First-principles data

Within PET-OMAD-S (machine-learned potential), tetragonal Hg5S4Se [#139] (remark: without LO-TO splitting) is found to have a highest optical phonon frequency at Γ of 252 cm-1.

orthorhombic CoBiS [#31] was studied in GGA-PBEsol (remark: without LO-TO splitting), where its highest optical phonon frequency at Γ equals 345 cm-1.

rhombohedral CdHgSe2 [#160] was studied in rVV10 (remark: without LO-TO splitting), where its highest optical phonon frequency at Γ equals 179 cm-1.

trigonal CdZn5S4Se2 [#156] ([11-20]–[1-100] shear strain: +1.12%) was studied in r²SCAN (remark: without LO-TO splitting), where its highest optical phonon frequency at Γ equals 335 cm-1.

Within optB88-vdW, NbAu [P4/nmm] (remark: without LO-TO splitting) is found to have a highest optical phonon frequency at Γ of 231 cm-1.

Within N12, orthorhombic BaSr2S3 [#71] (remark: without LO-TO splitting) is found to have a highest optical phonon frequency at Γ of 219 cm-1.

tetragonal Ti5HfSb2 [#115] was studied in GGA-PBEsol (remark: without LO-TO splitting), where its highest optical phonon frequency at Γ equals 294 cm-1.

Within r²SCAN, tetragonal HfS [#109] (-3% biaxial (001) strain at constant perpendicular cell length) (remark: without LO-TO splitting) is found to have a highest optical phonon frequency at Γ of 385 cm-1.

Within GGA-PBEsol, monoclinic BAl2As2Sb [#6] (remark: without LO-TO splitting) is found to have a highest optical phonon frequency at Γ of 591 cm-1.

Within GGA-PBEsol, monoclinic Hg2MgZn3S6 [#8] ([001]–[010] shear strain: +2.25%) (remark: without LO-TO splitting) is found to have a highest optical phonon frequency at Γ of 356 cm-1.

Ba2LaTaO6 [R-3] (+1.2% biaxial strain in the (10-10) plane) was studied in MACE-MPA-0 (machine-learned potential) (remark: without LO-TO splitting), where its highest optical phonon frequency at Γ equals 729 cm-1.

rhombohedral WAl5 [#155] was studied in PET-MAD-S 1.6 (machine-learned potential) (remark: without LO-TO splitting), where its highest optical phonon frequency at Γ equals 394 cm-1.

Within r2SCAN+D3(BJ), monoclinic In2Sb2SeSTe4 [#10] (in the unit cell of Bi2Sb2SeSTe4) (remark: without LO-TO splitting) is found to have a highest optical phonon frequency at Γ of 185 cm-1.

orthorhombic CdSnO3 [#63] (in the unit cell of SrSnO3) was studied in HISS (remark: without LO-TO splitting), where its highest optical phonon frequency at Γ equals 644 cm-1.

Within SevenNet-0 (machine-learned potential), tetragonal AuIn3Sb2Te2 [#115] (remark: without LO-TO splitting) is found to have a highest optical phonon frequency at Γ of 156 cm-1.

Within HSE06, rhombohedral KHBr2 [#166] (remark: without LO-TO splitting) is found to have a highest optical phonon frequency at Γ of 708 cm-1.